Task: estimate the r²SCAN result for HfRhCuSi2 [F222].
Answer: cell volume per atom 14.5 Å3/atom

Task: estimate the r²SCAN result for PtPdSn [C2/m].
Answer: cell volume per atom 17.1 Å3/atom

Task: estimate the PBEsol result for AgTlGeF6 [P312] (-3% biaxial strain parallel to (0001)).
Answer: cell volume per atom 17.7 Å3/atom

Task: estimate the PET-OMat-S (machine-learned potential) result for GaAlP2 [P-4m2] (-2.4% biaxial strain parallel to (110)).
Answer: cell volume per atom 20.3 Å3/atom

Q: What does LAK give for ZnLaYAl [F-43m]?
A: The cell volume per atom is 26.3 Å3/atom.

Q: What does HSE06 give for AgHg2InTe2Se2 [Fmm2]?
A: The cell volume per atom is 31.7 Å3/atom.

Task: estimate the TM result for TiPtZn [P-3m1].
Answer: cell volume per atom 15.0 Å3/atom

Task: estimate the PET-MAD-S 1.6+D3(BJ) (machine-learned potential) result for SrBi2O4 [C2/m] (+1% uniaxial strain parallel to [001]).
Answer: cell volume per atom 18.2 Å3/atom

Task: estimate the PBEsol result for PtNi2Co3 [P4/mmm].
Answer: cell volume per atom 11.4 Å3/atom

Q: What does MACE-MPA-0 (machine-learned potential) give for Rb4TlBr5 [I4]?
A: The cell volume per atom is 42.1 Å3/atom.

Q: What does PBEsol give for Al4CN2O [I-42m]?
A: The cell volume per atom is 10.8 Å3/atom.

Task: estimate the TM result for SiSn [P-6m2] (-2% biaxial strain parallel to (0001)).
Answer: cell volume per atom 25.7 Å3/atom

Task: estimate the rVV10 result for YTiBr6 [R3].
Answer: cell volume per atom 30.9 Å3/atom

Task: estimate the MACE-MPA-0 (machine-learned potential) result for sodium metaantimonite (NaSbO2) [C2/c].
Answer: cell volume per atom 16.1 Å3/atom

Q: What does BEEF-vdW give for W3MoRh2 [Fmm2]?
A: The cell volume per atom is 16.0 Å3/atom.

Task: estimate the r²SCAN result for LiRu2B2 [P4/mbm].
Answer: cell volume per atom 9.6 Å3/atom

Q: What does rVV10 give for HfZrSnSe6 [P312] (-1% biaxial strain in the (0001) plane)?
A: The cell volume per atom is 26.1 Å3/atom.

Task: estimate the r²SCAN result for IrIn2 [I4/mcm].
Answer: cell volume per atom 20.1 Å3/atom

Q: What does PBEsol give for BaPdBiO6 [P312]?
A: The cell volume per atom is 16.0 Å3/atom.

Task: estimate the PBEsol result for InAl3GaPAs4 [Cm].
Answer: cell volume per atom 23.2 Å3/atom

Q: What does r²SCAN give for InGa2BAs4 [Pmm2]?
A: The cell volume per atom is 21.6 Å3/atom.

Task: estimate the PBEsol result for half-Heusler TiPtGe [F-43m] (+3% biaxial strain parallel to (110)).
Answer: cell volume per atom 17.8 Å3/atom

Q: What does PBEsol give for LuAlCO [P63mc]?
A: The cell volume per atom is 12.6 Å3/atom.

Q: What does HSE06 give for Cu2CdSiSSe3 [Cm]?
A: The cell volume per atom is 21.9 Å3/atom.

Q: What does PBEsol give for BaScLiSSe2 [Cmcm]?
A: The cell volume per atom is 22.5 Å3/atom.

Q: What does PBEsol give for RhAsSe [P2_13]?
A: The cell volume per atom is 17.3 Å3/atom.

Q: What does WC give for RbF2 [I4/mmm]?
A: The cell volume per atom is 18.9 Å3/atom.

Q: What does HSE06 give for Sr2Ag3In [Cm] (at 1 GPa)?
A: The cell volume per atom is 26.8 Å3/atom.

Q: What does PET-MAD-S 1.6 (machine-learned potential) give for Al2PAs [P-4m2]?
A: The cell volume per atom is 21.7 Å3/atom.

Task: estimate the r²SCAN result for Ba2AuSb [Amm2].
Answer: cell volume per atom 37.1 Å3/atom

Task: estimate the r²SCAN result for KNaZn2P2 [P4mm].
Answer: cell volume per atom 21.1 Å3/atom

Task: estimate the SOGGA11 result for TiAuInGa [Pmmm].
Answer: cell volume per atom 18.3 Å3/atom